Formula & Symmetry & System & Method & Remark & ΔE vs. P$\bar{4}$2m order [meV atom⁻¹] \\
\hline
MgAl$_{2}$Se$_{4}$ & #46 & chemically ordered, C2 & LDA & doubtful: it includes the strain energy of another functional's geometry & 27.27 \\